DFT results

BaScAuS3 (Cmcm) was studied in r2SCAN (remark: doubtful), where its harmonic average of the effective mass of holes over crystal directions equals 0.859 m₀. A (100) slab of tetragonal RuLaGe3 (I4mm) (6.6 Å thick) was studied in SG4, where its E_vac − E_F equals 3.90 eV. Within r2SCAN+rVV10, Ga substituting for Pt in Pt2NiAl3 (P-4m2) (1 in 8) is found to have a DOS near E_F (about ±0.4 eV) of 0.505 states/eV per atom. Within r2SCAN, CsRb3OBr2 (Immm) is found to have an atomic volume of 38.9 A^3/atom. Within vdW-DF-cx, a neutral Br vacancy in tetragonal PH4Br (P4/nmm) (supercell of 48 atoms) is found to have a net spin magnetisation per cell of 1 μ_B and a largest on-site spin moment of 0.025 μ_B. Nb substituting for Ti in cubic Rh3Ti (Pm-3m) (1 out of 8) was studied in r2SCAN, where its a-axis lattice constant equals 3.826 angstrom, its average distance from the dopant site to its 12 nearest neighbors equals 2.716 angstrom and its relative change in volume per atom equals 0.451 %. Within BEEF-vdW, an ultrathin sheet of tetragonal BiYO2I2 (P4mm) (2-layer stack) is found to have a calculated minimum direct energy gap of 2.196 eV. CoPt8 (I4/mmm) was studied in MACE-MPA-0 (machine-learned potential), where its atomic volume equals 15.3 A^3/atom. Within AM05, Ta substituting for Sc in cubic Cu5Sc (F-43m) (1 out of 4) (remark: doubtful: it includes the strain energy of another functional's geometry) is found to have a substitutional energy of 1.48 eV. Within r2SCAN, the (001) surface of NbCuTe2 (P21/m) (13.8 Å film) is found to have a calculated VBM–CBM gap of 0.00 eV. Within BEEF-vdW, Al substituting for Mn in rhombohedral Ge2MnSe4 (R-3m) (1 out of 4) (remark: doubtful: it relaxed to a cell whose proportions differ from the given one's by over 8%) is found to have a DOS near E_F (about ±0.4 eV) of 0.298 states/eV per atom, a spin polarisation near the Fermi level of 27.60 %, a net spin magnetisation per cell of 9.096 μ_B and a largest on-site spin moment of 3.314 μ_B. Within r2SCAN, Pd substituting for Sn in stannite SnZnCu2Se4 (1 out of 4) is found to have an a-axis lattice constant of 5.695 angstrom, a length of lattice vector c of 11.19 angstrom, an average distance from the dopant site to its 4 nearest neighbors of 2.459 angstrom and a relative change in volume per atom of -1.889 %.